Calculated properties

InGaZnO₄ in a low-density amorphous state at 5.53 g/cm³, O atom (bonded to 1 Ga and 3 Zn at 1.88 to 2.07 Å), no defects, quench #4; LAK on r²SCAN geometries (remark: such values missed their lab check; a learned potential made the glass); C_Q (e²qQ/h) of ¹⁷O: -2.47 MHz